Within DFT (PBEsol), substitutional Au on the Rh site (Au_{Rh}) in Ni4RhHf (F-43m, cubic) (1-in-4 replacement) is found to have a DOS within ~0.4 eV of E_F of 1.199 states/eV per atom.

Within hybrid DFT (HSE06), a neutral Sb-on-Al antisite (site 2 of 3) in In2Ga2Al3Sb7 (P1) (28-atom cell) is found to have a calculated maximum gap around the Fermi energy of 0.231 eV and a calculated HOMO-LUMO gap of 0.230 eV.

a (110)-oriented Al5Ni4Ta surface (P4/mmm, tetragonal) (4.0 Å thick layer) was studied in DFT (r2SCAN), where its work function φ equals 4.6 eV.

F substituting for O (site 2 of 2) in Na2TiTeO6 (R3) (1 in 18) was studied in hybrid DFT (HSE06) (remark: doubtful: the result may have an error that comes from the set-up or the analysis), where its average distance from the impurity site to the 2 nearest atoms equals 2.129 Å.

Within DFT (PBEsol), substitutional Sb on the Te site (Sb_{Te}) in CdAuCsTe2 (C2/m, monoclinic) (1-in-12 replacement) is found to have a unit-cell edge length a of 6.969 Å, a b-axis length of 14.20 Å, a lattice parameter c of 7.087 Å, an average distance from the impurity site to the 3 nearest atoms of 2.729 Å and a volumetric strain based on volume per atom of -0.677 %.

Br substituting for S in 3R-LiTiS2 (R-3m) (5.56% Br) was studied in hybrid DFT (HSE06) (remark: doubtful: the cell isn't fully relaxed), where its DOS within ~0.4 eV of E_F equals 0.174 states/eV per atom.

a (110)-oriented ZnCaBaAs2 surface (Cmc21, orthorhombic) (16.7 Å thick layer) was studied in hybrid DFT (HSE06), where its calculated band gap equals 1.4 eV.

Within DFT (r2SCAN), a neutral vacant O site (Va_{O}) (site 4 of 4) in NbTaHf2O8 (Cmm2, orthorhombic) (cell size N_atoms = 24) is found to have a mean outward NN displacement Δr around the defect of -0.342 Å and a maximum host-atom displacement of 0.610 Å.

Within DFT (r2SCAN), a (101)-oriented Sc4La2Ge3O2 surface (I4/mmm, tetragonal) (4.2 Å thick layer) is found to have an average nearest-neighbor distance of 2.369 Å, a geometric slab thickness excluding atomic radii of 3.354 Å and a minimum nearest-neighbour distance of 2.071 Å.

The (10-10) surface of TlCoCl3 (thallium cobalt trichloride) (P63/mmc, hexagonal) (5.9 Å thick layer) was studied in DFT (PBEsol), where its γ_surf equals 0.1 J/m2.

Within MACE-MPA-0 (machine-learned potential), a neutral Ga vacancy (4-fold site) in Sr2Au3Ga6 (P31m) (33-atom cell, from the pure elements) is found to have a ΔE_f of 0.9 eV.

Within DFT (r2SCAN), CaMg5Pt6 (Cmmm) is found to have a DOS within ~0.4 eV of E_F of 0.229 states/eV per atom.

SnMn3N (Pm-3m, cubic) was studied in DFT (PBEsol), where its unit-cell edge length a equals 3.817 Å.

Within DFT (r2SCAN), a neutral vacant Au site (Va_{Au}) (next to 4 In and 2 Sb) in In3Au4Sb (I4/mmm, tetragonal) (32-atom supercell, referenced to the pure elements) is found to have a ΔE_f of 0.5 eV.

Within hybrid DFT (HSE06), a (010)-oriented Pt5W surface (Cmmm, orthorhombic) (11.7 Å thick layer) (remark: doubtful: it includes the strain energy of another functional's geometry) is found to have a γ_surf of 1.7 J/m2.

Within PET-OMat-S (machine-learned potential), Ga5PAs3Sb (R3m, rhombohedral) is found to have a formation energy per atom of -0.3 eV atom⁻¹.